First-principles data

Q: What does r²SCAN+U give for MnMg$_{30}$CuO$_{32}$ (P4/mmm, #123)?
A: The effective mass of electrons is 0.99 mₑ.